First-principles data

HSE gives hydrogen at an interstitial site near the junction of orthorhombic-phase HfO₂(100) and amorphous SiO₂ (0.9 Å into the amorphous SiO2 from interface 1, bonded to 1 O at charge +1, bonded to 1 Si at charge -1) (remark: one site in one model; shallow levels aren't counted) a q_stable at E_F = E_VBM of orthorhombic HfO₂ of 1 e and an equilibrium defect charge state for E_F at the orthorhombic HfO₂ CBM of -1 e.